Calculated properties

According to r²SCAN, Na2ScAgCl6 (R3) has a unit-cell edge length a of 6.810 Å and a cell length c of 18.08 Å.
According to GGA-PBEsol, Ba3In4Ge2 (C2/m) has a unit-cell edge length a of 12.34 Å, a b lattice parameter of 4.757 Å, a cell length c of 9.653 Å, a D_calc of 6.168 g/cc, an average nearest-neighbor distance of 2.987 Å and an angle between the a and c axes of the conventional cell of 104.9 °.